{"formula": "zirconium(II) bromide", "sg": "R3m", "xc": "optB86b-vdW", "calculated smallest direct bandgap minus fundamental bandgap of an isolated layer [eV]": 0.68, "ionisation energy of a free-standing layer [eV]": 3.86, "work function difference ΔΦ between the two faces of a free-standing layer [eV]": 0.00, "calculated band gap shift of the free-standing single layer relative to the bulk [eV]": 0.21, "isolated-layer net areal moment density m/A [μB per nm²]": 0}
{"formula": "Co2Mn3S4Br2", "sg": "P-4m2", "xc": "r²SCAN+rVV10", "calculated smallest direct bandgap minus fundamental bandgap of an isolated layer [eV]": 0.14, "ionisation energy of a free-standing layer [eV]": 6.09, "work function difference ΔΦ between the two faces of a free-standing layer [eV]": 0.00, "calculated band gap shift of the free-standing single layer relative to the bulk [eV]": 0.02, "isolated-layer net areal moment density m/A [μB per nm²]": 0}
{"formula": "TaTcO4Cl4", "sg": "Amm2", "xc": "vdW-DF3-opt2", "calculated smallest direct bandgap minus fundamental bandgap of an isolated layer [eV]": 0.00, "ionisation energy of a free-standing layer [eV]": 8.15, "work function difference ΔΦ between the two faces of a free-standing layer [eV]": 0.00, "calculated band gap shift of the free-standing single layer relative to the bulk [eV]": 0.12, "isolated-layer net areal moment density m/A [μB per nm²]": 0}
{"formula": "TlLaBr6", "sg": "R3", "xc": "r²SCAN+rVV10", "calculated smallest direct bandgap minus fundamental bandgap of an isolated layer [eV]": 0.04, "ionisation energy of a free-standing layer [eV]": 7.80, "work function difference ΔΦ between the two faces of a free-standing layer [eV]": 0.00, "calculated band gap shift of the free-standing single layer relative to the bulk [eV]": 0.19, "isolated-layer net areal moment density m/A [μB per nm²]": 0}
{"formula": "thallium(III) oxychloride", "sg": "R-3m", "xc": "rev-vdW-DF2", "calculated smallest direct bandgap minus fundamental bandgap of an isolated layer [eV]": 0.10, "ionisation energy of a free-standing layer [eV]": 8.11, "work function difference ΔΦ between the two faces of a free-standing layer [eV]": 0.00, "calculated band gap shift of the free-standing single layer relative to the bulk [eV]": 0.41, "isolated-layer net areal moment density m/A [μB per nm²]": 0}
{"formula": "α-stannous sulfide", "sg": "Pnma", "case": "orbitals: S Sn", "xc": "r²SCAN+rVV10", "calculated smallest direct bandgap minus fundamental bandgap of an isolated layer [eV]": 0.07, "ionisation energy of a free-standing layer [eV]": 4.95, "work function difference ΔΦ between the two faces of a free-standing layer [eV]": 0.00, "calculated band gap shift of the free-standing single layer relative to the bulk [eV]": 0.89, "isolated-layer net areal moment density m/A [μB per nm²]": 0}
{"formula": "monoamminelithium chloride", "sg": "Pmn21", "xc": "r²SCAN+rVV10", "calculated smallest direct bandgap minus fundamental bandgap of an isolated layer [eV]": 0.00, "ionisation energy of a free-standing layer [eV]": 5.90, "work function difference ΔΦ between the two faces of a free-standing layer [eV]": 0.00, "calculated band gap shift of the free-standing single layer relative to the bulk [eV]": -0.41, "isolated-layer net areal moment density m/A [μB per nm²]": 0}
{"formula": "AsTeCl", "sg": "P63mc", "xc": "vdW-DF-cx", "calculated smallest direct bandgap minus fundamental bandgap of an isolated layer [eV]": 0.34, "ionisation energy of a free-standing layer [eV]": 6.23, "work function difference ΔΦ between the two faces of a free-standing layer [eV]": 1.57, "calculated band gap shift of the free-standing single layer relative to the bulk [eV]": 0.70, "isolated-layer net areal moment density m/A [μB per nm²]": 0}
{"formula": "boron fluoride oxide", "sg": "Pmn21", "case": "orbitals: B F O", "xc": "r²SCAN+D4", "calculated smallest direct bandgap minus fundamental bandgap of an isolated layer [eV]": 0.00, "ionisation energy of a free-standing layer [eV]": 10.78, "work function difference ΔΦ between the two faces of a free-standing layer [eV]": 0.00, "calculated band gap shift of the free-standing single layer relative to the bulk [eV]": 0.09, "isolated-layer net areal moment density m/A [μB per nm²]": 0}
{"formula": "Pd2IBrCl2", "sg": "Pc", "xc": "r²SCAN", "calculated smallest direct bandgap minus fundamental bandgap of an isolated layer [eV]": 0.07, "ionisation energy of a free-standing layer [eV]": 6.24, "work function difference ΔΦ between the two faces of a free-standing layer [eV]": 1.00, "calculated band gap shift of the free-standing single layer relative to the bulk [eV]": 0.36, "isolated-layer net areal moment density m/A [μB per nm²]": 0}
{"formula": "orthorhombic PdS2", "sg": "Pbca", "xc": "r²SCAN+rVV10", "calculated smallest direct bandgap minus fundamental bandgap of an isolated layer [eV]": 0.44, "ionisation energy of a free-standing layer [eV]": 5.75, "work function difference ΔΦ between the two faces of a free-standing layer [eV]": 0.00, "calculated band gap shift of the free-standing single layer relative to the bulk [eV]": 1.35, "isolated-layer net areal moment density m/A [μB per nm²]": 0}
{"formula": "brucite Mg(OH)2", "sg": "P-3m1", "xc": "vdW-DF3-opt2", "calculated smallest direct bandgap minus fundamental bandgap of an isolated layer [eV]": 0.00, "ionisation energy of a free-standing layer [eV]": 4.70, "work function difference ΔΦ between the two faces of a free-standing layer [eV]": 0.00, "calculated band gap shift of the free-standing single layer relative to the bulk [eV]": -1.35, "isolated-layer net areal moment density m/A [μB per nm²]": 0}
{"formula": "SbAsTeS", "sg": "P21/m", "xc": "r²SCAN+rVV10", "calculated smallest direct bandgap minus fundamental bandgap of an isolated layer [eV]": 0.02, "ionisation energy of a free-standing layer [eV]": 4.96, "work function difference ΔΦ between the two faces of a free-standing layer [eV]": 0.00, "calculated band gap shift of the free-standing single layer relative to the bulk [eV]": 0.45, "isolated-layer net areal moment density m/A [μB per nm²]": 0}
{"formula": "CaBi2S4", "sg": "R-3m", "xc": "r²SCAN+rVV10", "calculated smallest direct bandgap minus fundamental bandgap of an isolated layer [eV]": 0.27, "ionisation energy of a free-standing layer [eV]": 6.76, "work function difference ΔΦ between the two faces of a free-standing layer [eV]": 0.00, "calculated band gap shift of the free-standing single layer relative to the bulk [eV]": 0.46, "isolated-layer net areal moment density m/A [μB per nm²]": 0}
{"formula": "tetragonal BiOBr", "sg": "P4/nmm", "xc": "rev-vdW-DF2", "calculated smallest direct bandgap minus fundamental bandgap of an isolated layer [eV]": 0.41, "ionisation energy of a free-standing layer [eV]": 7.46, "work function difference ΔΦ between the two faces of a free-standing layer [eV]": 0.00, "calculated band gap shift of the free-standing single layer relative to the bulk [eV]": 0.29, "isolated-layer net areal moment density m/A [μB per nm²]": 0}
{"formula": "MgSiH2F8", "sg": "P-1", "case": "orbitals: F H Mg Si", "xc": "r²SCAN+rVV10", "calculated smallest direct bandgap minus fundamental bandgap of an isolated layer [eV]": 0.00, "ionisation energy of a free-standing layer [eV]": 10.30, "work function difference ΔΦ between the two faces of a free-standing layer [eV]": 0.00, "calculated band gap shift of the free-standing single layer relative to the bulk [eV]": 0.41, "isolated-layer net areal moment density m/A [μB per nm²]": 0}
{"formula": "ditellurium bromide", "sg": "I4/mmm", "xc": "rev-vdW-DF2", "calculated smallest direct bandgap minus fundamental bandgap of an isolated layer [eV]": 0.00, "ionisation energy of a free-standing layer [eV]": 5.66, "work function difference ΔΦ between the two faces of a free-standing layer [eV]": 0.00, "calculated band gap shift of the free-standing single layer relative to the bulk [eV]": 0.39, "isolated-layer net areal moment density m/A [μB per nm²]": 0}
{"formula": "LuOCl", "sg": "R-3m", "xc": "r²SCAN+D4", "calculated smallest direct bandgap minus fundamental bandgap of an isolated layer [eV]": 0.45, "ionisation energy of a free-standing layer [eV]": 8.22, "work function difference ΔΦ between the two faces of a free-standing layer [eV]": 0.00, "calculated band gap shift of the free-standing single layer relative to the bulk [eV]": 0.11, "isolated-layer net areal moment density m/A [μB per nm²]": 0}
{"formula": "InSBr", "sg": "P3m1", "xc": "r²SCAN+rVV10", "calculated smallest direct bandgap minus fundamental bandgap of an isolated layer [eV]": 0.29, "ionisation energy of a free-standing layer [eV]": 7.24, "work function difference ΔΦ between the two faces of a free-standing layer [eV]": 0.35, "calculated band gap shift of the free-standing single layer relative to the bulk [eV]": 0.27, "isolated-layer net areal moment density m/A [μB per nm²]": 0}
{"formula": "RhC4N3", "sg": "Fmmm", "xc": "r²SCAN+rVV10", "calculated smallest direct bandgap minus fundamental bandgap of an isolated layer [eV]": 0.00, "ionisation energy of a free-standing layer [eV]": 4.71, "work function difference ΔΦ between the two faces of a free-standing layer [eV]": 0.00, "calculated band gap shift of the free-standing single layer relative to the bulk [eV]": 0.16, "isolated-layer net areal moment density m/A [μB per nm²]": 0}
{"formula": "W3Te2SeS3", "sg": "Cm", "xc": "r²SCAN+D4", "calculated smallest direct bandgap minus fundamental bandgap of an isolated layer [eV]": 0.03, "ionisation energy of a free-standing layer [eV]": 5.31, "work function difference ΔΦ between the two faces of a free-standing layer [eV]": 1.30, "calculated band gap shift of the free-standing single layer relative to the bulk [eV]": 0.68, "isolated-layer net areal moment density m/A [μB per nm²]": 0}
{"formula": "RbKO", "sg": "R-3m", "xc": "r²SCAN+rVV10", "calculated smallest direct bandgap minus fundamental bandgap of an isolated layer [eV]": 0.29, "ionisation energy of a free-standing layer [eV]": 1.55, "work function difference ΔΦ between the two faces of a free-standing layer [eV]": 0.00, "calculated band gap shift of the free-standing single layer relative to the bulk [eV]": -0.87, "isolated-layer net areal moment density m/A [μB per nm²]": 0}
{"formula": "ordered Zr0.5Ti0.5Se2S", "sg": "Pm", "xc": "vdW-DF-cx", "calculated smallest direct bandgap minus fundamental bandgap of an isolated layer [eV]": 0.17, "ionisation energy of a free-standing layer [eV]": 5.36, "work function difference ΔΦ between the two faces of a free-standing layer [eV]": 0.17, "calculated band gap shift of the free-standing single layer relative to the bulk [eV]": 0.03, "isolated-layer net areal moment density m/A [μB per nm²]": 0}
{"formula": "Li2AuTaTe4", "sg": "I222", "xc": "r²SCAN+rVV10", "calculated smallest direct bandgap minus fundamental bandgap of an isolated layer [eV]": 0.24, "ionisation energy of a free-standing layer [eV]": 5.35, "work function difference ΔΦ between the two faces of a free-standing layer [eV]": 0.00, "calculated band gap shift of the free-standing single layer relative to the bulk [eV]": 0.15, "isolated-layer net areal moment density m/A [μB per nm²]": 0}
{"formula": "2H-moly disulfide", "xc": "r²SCAN+D4", "calculated smallest direct bandgap minus fundamental bandgap of an isolated layer [eV]": 0.06, "ionisation energy of a free-standing layer [eV]": 6.12, "work function difference ΔΦ between the two faces of a free-standing layer [eV]": 0.00, "calculated band gap shift of the free-standing single layer relative to the bulk [eV]": 0.69, "isolated-layer net areal moment density m/A [μB per nm²]": 0}
{"formula": "calcium sulfhydrate", "sg": "P-3m1", "case": "orbitals: Ca H S", "xc": "r²SCAN+rVV10", "calculated smallest direct bandgap minus fundamental bandgap of an isolated layer [eV]": 0.22, "ionisation energy of a free-standing layer [eV]": 5.39, "work function difference ΔΦ between the two faces of a free-standing layer [eV]": 0.00, "calculated band gap shift of the free-standing single layer relative to the bulk [eV]": 0.57, "isolated-layer net areal moment density m/A [μB per nm²]": 0}
{"formula": "Pb2TeI2", "sg": "R-3m", "xc": "rev-vdW-DF2", "calculated smallest direct bandgap minus fundamental bandgap of an isolated layer [eV]": 0.00, "ionisation energy of a free-standing layer [eV]": 6.13, "work function difference ΔΦ between the two faces of a free-standing layer [eV]": 0.00, "calculated band gap shift of the free-standing single layer relative to the bulk [eV]": 0.23, "isolated-layer net areal moment density m/A [μB per nm²]": 0}
{"formula": "copper niobium sulfide", "sg": "I-42m", "xc": "r²SCAN+rVV10", "calculated smallest direct bandgap minus fundamental bandgap of an isolated layer [eV]": 0.65, "ionisation energy of a free-standing layer [eV]": 5.71, "work function difference ΔΦ between the two faces of a free-standing layer [eV]": 0.00, "calculated band gap shift of the free-standing single layer relative to the bulk [eV]": 0.14, "isolated-layer net areal moment density m/A [μB per nm²]": 0}
{"formula": "BeHCl", "sg": "Cmc21", "case": "orbitals: Be Cl H", "xc": "r²SCAN+rVV10", "calculated smallest direct bandgap minus fundamental bandgap of an isolated layer [eV]": 0.14, "ionisation energy of a free-standing layer [eV]": 8.04, "work function difference ΔΦ between the two faces of a free-standing layer [eV]": 0.00, "calculated band gap shift of the free-standing single layer relative to the bulk [eV]": 0.24, "isolated-layer net areal moment density m/A [μB per nm²]": 0}
{"formula": "bismuth tellurium bromide", "sg": "P3m1", "xc": "r²SCAN+D4", "calculated smallest direct bandgap minus fundamental bandgap of an isolated layer [eV]": 0.28, "ionisation energy of a free-standing layer [eV]": 6.39, "work function difference ΔΦ between the two faces of a free-standing layer [eV]": 0.81, "calculated band gap shift of the free-standing single layer relative to the bulk [eV]": 0.49, "isolated-layer net areal moment density m/A [μB per nm²]": 0}
{"formula": "lithium metaborate", "sg": "Aem2", "xc": "r²SCAN+rVV10", "calculated smallest direct bandgap minus fundamental bandgap of an isolated layer [eV]": 0.03, "ionisation energy of a free-standing layer [eV]": 6.65, "work function difference ΔΦ between the two faces of a free-standing layer [eV]": 0.00, "calculated band gap shift of the free-standing single layer relative to the bulk [eV]": -0.38, "isolated-layer net areal moment density m/A [μB per nm²]": 0}
{"formula": "Ge3HS5Cl", "sg": "P1", "xc": "r²SCAN+D4", "calculated smallest direct bandgap minus fundamental bandgap of an isolated layer [eV]": 0.00, "ionisation energy of a free-standing layer [eV]": 6.66, "work function difference ΔΦ between the two faces of a free-standing layer [eV]": 0.91, "calculated band gap shift of the free-standing single layer relative to the bulk [eV]": 0.11, "isolated-layer net areal moment density m/A [μB per nm²]": 0}